Simulation summary

r2SCAN+rVV10 predicts that HNEt2 adsorbed on α-quartz SiO2(0001) with 9.7 geminal silanols per nm² (coverage 0.70 per nm², reacted: C4H12N (with H from the surface, unbound)) (remark: this method missed its lab check; other products may be lower) has a reactive adsorption energy from the gas (negative if exothermic) of -0.98 eV.
ωB97M-V//r2SCAN+rVV10 gives the SiBr$_{4}$/Si(100) adsorption system, bare p(2×2) substrate with buckled dimers (coverage 0.85 per nm², reacted: split into SiBr3 (on Si) and Br (on Si), 1 Br-Si bond opened) (remark: the same calculation in r2SCAN+rVV10 missed its lab check; other products may be lower) a reactive adsorption energy from the gas (negative if exothermic) of -3.09 eV.
r2SCAN+rVV10 predicts that WCl$_{6}$ on hydroxylated monoclinic HfO$_{2}$(-111) with 2.3 terminal and 2.3 bridging OH per nm² (coverage 0.76 per nm², reacted: split into WCl5 (on Hf and O) and Cl (on Hf), 1 W-Cl bond opened) (remark: not checked against measurements; other products may be lower) has a reactive adsorption energy from the gas (negative if exothermic) of -3.24 eV.
rev-vdW-DF2 gives HfCp2Cl2 adsorbed on bare Ru(0001) (coverage 0.99 per nm², reacted: split into HfC10H10Cl (on Ru) and Cl (on Ru), 1 Hf-Cl bond opened) (remark: the same calculation in r2SCAN+rVV10 missed its lab check; other products may be lower) a reactive adsorption energy from the gas (negative if exothermic) of -2.30 eV.
r2SCAN+rVV10 gives adsorbed SiI$_{4}$ on a bare α-Al$_{2}$O$_{3}$ (0001) surface (coverage 0.73 per nm², reacted: split into SiI3 (on Al and O) and I (on Al), 1 I-Si bond opened) (remark: not checked against measurements; other products may be lower) a reactive adsorption energy from the gas (negative if exothermic) of -2.99 eV.